First-principles data

We ran r2SCAN meta-GGA on interstitial titanium atom at a 90° Shockley partial dislocation in silicon (No. 227) (Burgers vector 1/6⟨112⟩, line along ⟨110⟩, glide plane (111), core structure: glide set, with the single-period reconstruction, one defect per 15.4 Å of line) (remark: this method missed its lab check; the clean core has a lower form, which was corrected for) and found that its binding energy to the dislocation (positive = attractive) at a Fermi level 0.08 eV above the VBM is 0.36 eV and its binding energy to the dislocation (positive = attractive) at a Fermi level 0.59 eV above the VBM is 0.51 eV.

When interstitial Zn at the P core of the 30° Shockley partial in GaP (F-43m) (Burgers vector 1/6⟨112⟩, line along ⟨110⟩, glide plane (111), core structure: glide set, with its core atoms paired along the line, one defect per 15.4 Å of line) is calculated with HSE06 on r2SCAN geometries (remark: the same calculation in r2SCAN missed its lab check in Si), the E<sub>b</sub> to the dislocation (E<sub>b</sub> > 0 attractive), E<sub>F</sub> at midgap, q<sub>core</sub> = 0, q<sub>bulk</sub> = +2 is 2.51 eV and the defect–dislocation interaction energy at defect charge q = 0, with attraction counted as positive is 2.80 eV.

When Ge-site Ni impurity at the 90-degree Shockley partial dislocation in germanium (No. 227) (Burgers vector 1/6⟨112⟩, line along ⟨110⟩, glide plane (111), core structure: glide set, with the single-period reconstruction, one defect per 16.1 Å of line) is calculated with HSE06 on r2SCAN geometries (remark: the same calculation in r2SCAN missed its lab check in Si; the clean core has a lower form, which was corrected for; an electronic state is unsure), the defect–dislocation interaction energy at defect charge q = -1, with attraction counted as positive is 1.29 eV and the defect–dislocation interaction energy at defect charge q = 0, with attraction counted as positive is 1.38 eV.

When interstitial beryllium at an a-type threading edge dislocation (TED) in gallium(III) nitride (No. 186) (Burgers vector 1/3⟨11-20⟩, line along [0001], glide plane (1-100), core structure: 8 ring, one defect per 10.4 Å of line) is calculated with HSE06 on r2SCAN geometries (remark: the same calculation in r2SCAN missed its lab check in Si; the clean core has a lower form, which was corrected for; the core shifts or is rebuilt, so it depends on the defects' spacing), the binding energy to the dislocation (positive = attractive) at a Fermi level 0.65 eV above the VBM is 3.36 eV and the binding energy to the dislocation (positive = attractive) at a Fermi level 2.84 eV above the VBM is 7.91 eV.

We ran r2SCAN meta-GGA on Mn on Al's site at the As core of the perfect 60° dislocation in AlAs (F-43m) (Burgers vector 1/2⟨110⟩, line along ⟨110⟩, glide plane (111), core structure: glide set, with a 5/7 ring and a single period, one defect per 16.1 Å of line) (remark: this method missed its lab check in Si; includes the potential of a charged line, which depends on the cell) and found that its E<sub>b</sub> to the dislocation (E<sub>b</sub> > 0 attractive), E<sub>F</sub> at midgap, q<sub>core</sub> = +1, q<sub>bulk</sub> = -1 is 0.30 eV, its defect–dislocation interaction energy at defect charge q = +1, with attraction counted as positive is 1.68 eV and its defect–dislocation interaction energy at defect charge q = -1, with attraction counted as positive is 0.42 eV.

We ran HSE06 on r2SCAN geometries on Ge on Si's site at the C core of the 90° Shockley partial in SiC (F-43m) (Burgers vector 1/6⟨112⟩, line along ⟨110⟩, glide plane (111), core structure: glide set, with the double-period reconstruction, one defect per 12.3 Å of line) (remark: the same calculation in r2SCAN missed its lab check in Si) and found that its binding energy to the dislocation (positive = attractive) at a Fermi level 0.55 eV above the VBM is 0.29 eV and its binding energy to the dislocation (positive = attractive) at a Fermi level 2.23 eV above the VBM is 0.29 eV.

When Be_i at the 30° As-core Shockley partial in gallium(III) arsenide (No. 216) (Burgers vector 1/6⟨112⟩, line along ⟨110⟩, glide plane (111), core structure: glide set, with its core atoms paired along the line, one defect per 16.0 Å of line) is calculated with r2SCAN meta-GGA (remark: this method missed its lab check in Si), the binding energy to the dislocation (positive = attractive) at a Fermi level 0.1 eV above the VBM is 1.21 eV and the binding energy to the dislocation (positive = attractive) at a Fermi level 0.65 eV above the VBM is 2.12 eV.

When Al on Nb's site at the 1/2⟨111⟩ edge dislocation in Nb (Im-3m) (Burgers vector 1/2⟨111⟩, line along ⟨112⟩, glide plane (110), one defect per 8.0 Å of line) is calculated with RPBE on PBEsol geometries (remark: the same calculation in r2SCAN missed its lab check in other metals), the defect–dislocation interaction energy, with attraction counted as positive is 0.30 eV.

When Al substituting for In at the In core of a 30° Shockley partial in indium(III) phosphide (No. 216) (Burgers vector 1/6⟨112⟩, line along ⟨110⟩, glide plane (111), core structure: glide set, with its core atoms paired along the line, one defect per 16.7 Å of line) is calculated with HSE06 on r2SCAN geometries (remark: the same calculation in r2SCAN missed its lab check in Si), the defect–dislocation interaction energy at defect charge q = 0, with attraction counted as positive is 0.14 eV.

We ran HSE06 on r2SCAN geometries on In on Zn's site at the Zn core of the 30° Shockley partial in ZnSe (F-43m) (Burgers vector 1/6⟨112⟩, line along ⟨110⟩, glide plane (111), core structure: glide set, unreconstructed, one defect per 16.0 Å of line) (remark: the same calculation in r2SCAN missed its lab check in Si; only the best place tried, as it's hardly bound or is repelled; includes the potential of a charged line, which depends on the cell) and found that its E<sub>b</sub> to the dislocation (E<sub>b</sub> > 0 attractive), E<sub>F</sub> at midgap, q<sub>core</sub> = -1, q<sub>bulk</sub> = +1 is -0.24 eV.

We ran HSE06 on r2SCAN geometries on Be on Al's site at the Sb core of the 30° Shockley partial in AlSb (F-43m) (Burgers vector 1/6⟨112⟩, line along ⟨110⟩, glide plane (111), core structure: glide set, with its core atoms paired along the line, one defect per 17.5 Å of line) (remark: the same calculation in r2SCAN missed its lab check in Si; includes the potential of a charged line, which depends on the cell) and found that its defect–dislocation interaction energy at defect charge q = -1, with attraction counted as positive is 0.26 eV.

We ran r2SCAN meta-GGA on S_Te substitutional defect at a 30° Shockley partial with Cd core in cadmium telluride (No. 216) (Burgers vector 1/6⟨112⟩, line along ⟨110⟩, glide plane (111), core structure: glide set, unreconstructed, one defect per 18.5 Å of line) (remark: this method missed its lab check in Si) and found that its binding energy to the dislocation (positive = attractive) at a Fermi level 0.36 eV above the VBM is 0.13 eV and its binding energy to the dislocation (positive = attractive) at a Fermi level 1.12 eV above the VBM is 0.13 eV.

When Cd substituting for Ga at the Ga core of a 30° Shockley partial in gallium antimonide (No. 216) (Burgers vector 1/6⟨112⟩, line along ⟨110⟩, glide plane (111), core structure: glide set, with its core atoms paired along the line, one defect per 17.3 Å of line) is calculated with HSE06 on r2SCAN geometries (remark: the same calculation in r2SCAN missed its lab check in Si; includes the potential of a charged line, which depends on the cell; an electronic state is unsure), the binding energy to the dislocation (positive = attractive) at a Fermi level 0.1 eV above the VBM is 0.52 eV and the binding energy to the dislocation (positive = attractive) at a Fermi level 0.69 eV above the VBM is 0.18 eV.

We ran RPBE on PBEsol geometries on Ga_Pt at the 60° 1/2⟨110⟩ dislocation in platinum (No. 225) (b = 1/2⟨110⟩, line direction ⟨110⟩, slip plane (111), defect spacing of 8.3 Å along the line) (remark: the same calculation in r2SCAN missed its lab check in other metals) and found that its defect–dislocation interaction energy, with attraction counted as positive is 0.17 eV.

We ran HSE06 on r2SCAN geometries on Ga_P substitutional defect at a 30° Shockley partial with B core in boron phosphide (No. 216) (Burgers vector 1/6⟨112⟩, line along ⟨110⟩, glide plane (111), core structure: glide set, with its core atoms paired along the line, one defect per 12.8 Å of line) (remark: the same calculation in r2SCAN missed its lab check in Si) and found that its E<sub>b</sub> to the dislocation (E<sub>b</sub> > 0 attractive), E<sub>F</sub> at midgap, q<sub>core</sub> = 0, q<sub>bulk</sub> = -1 is 0.96 eV, its defect–dislocation interaction energy at defect charge q = +1, with attraction counted as positive is 1.42 eV, its defect–dislocation interaction energy at defect charge q = 0, with attraction counted as positive is 1.31 eV and its defect–dislocation interaction energy at defect charge q = -1, with attraction counted as positive is 0.60 eV.

We ran r2SCAN meta-GGA on N on As's site at the B core of the 90° Shockley partial in BAs (F-43m) (Burgers vector 1/6⟨112⟩, line along ⟨110⟩, glide plane (111), core structure: glide set, with the double-period reconstruction, one defect per 13.5 Å of line) (remark: this method missed its lab check in Si) and found that its binding energy to the dislocation (positive = attractive) at a Fermi level 0.11 eV above the VBM is 0.99 eV and its binding energy to the dislocation (positive = attractive) at a Fermi level 0.54 eV above the VBM is 0.99 eV.